* NaBi3 intermetallic [Pm-3m]: isotropic Eliashberg theory in PBEsol Tc (isotropic Migdal–Eliashberg) 7.0 K
* MoSeS (molybdenum sulfoselenide) [P-3m1]: r²SCAN+D4 net spin moment 0.00 μB/atom
* barium silver phosphide BaAgP [P63/mmc]: DD-r²SCANH with spin-orbit coupling excess of the smallest direct bandgap over the fundamental bandgap at the DD-r2SCANH level 0.47 eV
* barium yttrium aluminum oxide Ba2YAlO5 [P21/m]: r²SCAN ρ 5.41 g cm⁻³, ΔE vs. competing phases -5 meV per atom, E_coh per atom 6.24 eV atom⁻¹
* Li3MgGeP3 [C2221]: r²SCAN E_f -0.56 eV atom⁻¹
* YZr3MoTc7 [P3m1], spin-orbit: if heavy: isotropic Eliashberg theory in r²SCAN Tc (isotropic Migdal–Eliashberg) 14.0 K
* PtGe2 (platinum digermanide) [Fm-3m]: r²SCAN net spin moment 0.00 μB/atom
* GeSiBr [P63/mmc]: HSE theoretical lowest direct bandgap 1.38 eV
* lithium aluminum nitride Li8AlN [P3m1]: r²SCAN ρ 0.87 g cm⁻³, ΔE vs. competing phases 49 meV per atom, E_coh per atom 2.38 eV atom⁻¹, DOS at the Fermi level 0.38 per eV per atom
* KTaO2F [P3121]: r²SCAN E_f -2.82 eV atom⁻¹
* 3R delafossite YCuO2: r²SCAN+rVV10 pressure derivative of the average refractive index (dn/dP) 3.68 10⁻³ per GPa, maximum stress-optic coefficient 18.79 per TPa, maximum M2 (longitudinal acoustic mode) 3.33 10⁻¹⁵ s³/kg, Brillouin figure (n⁷p²/ρv)_max 269 10⁻⁹ m² s/kg
* BaSr2O2(O2) [I4/mmm]: G0W0@r²SCAN G₀W₀ valence-band complexity factor 2.4, minimum directional hole effective mass (G₀W₀) 1.12 mₑ, assured hole complexity factor (G0W0) 2.2, assured hole DOS mass mdh from single-shot GW 2.59 mₑ
* gallium aluminum arsenide GaAl3As4 [P3m1]: r²SCAN ρ 4.09 g cm⁻³, ΔE vs. competing phases 9 meV per atom, E_coh per atom 3.71 eV atom⁻¹
* Na2AgAl3Se6 [C2/c]: HSE theoretical E_gap 2.92 eV
* BeInGaSnAs4 [I-4]: r²SCAN E_f -0.33 eV atom⁻¹
* ZnInGaSnP4 [I-4]: HSE06+D3 average volume per atom 22.0 A^3/atom
* platinum titanium oxide Pt2TiO4 [I41/amd], (101) slab: r²SCAN+U surface energy 0.99 J/m^2
* MnBe3 intermetallic [P63/mmc]: r²SCAN ρ 3.79 g cm⁻³, ΔE vs. competing phases 82 meV per atom, E_coh per atom 3.76 eV atom⁻¹, DOS at the Fermi level 0.29 per eV per atom
* BaPtP2O7 [C2/m]: r²SCAN+rVV10 E_f -2.32 eV atom⁻¹
* hafnium zinc nitride Hf2ZnN [P63/mmc]: r²SCAN E_f -1.06 eV atom⁻¹
* BiScO3 [R3c]: r²SCAN+rVV10 E_f -2.61 eV atom⁻¹
* zirconium tin oxide ZrSn2O6 [C2/m]: r²SCAN ρ 5.97 g cm⁻³, ΔE vs. competing phases 97 meV per atom, E_coh per atom 5.65 eV atom⁻¹
* gold aluminum nitride Au2Al7N7 [P3m1]: r²SCAN, from the optical spectrum ωp,intra 2.33 eV
* Rb2TeS2 [Cmc21], (111) surface: r²SCAN+rVV10 surface energy 0.32 J/m^2